| formula | system | functional | mass-weighted displacement ΔQ between the charge states (+1/0) [amu^½ Å] | largest displacement of an atom between the charge states (+1/0) [Å] |
|---|---|---|---|---|
| monoclinic HfO2 | interstitial C, net magnetization 1 μB (q = +1), 0 μB (q = 0) | r2SCAN meta-GGA | 2.59 | 0.28 |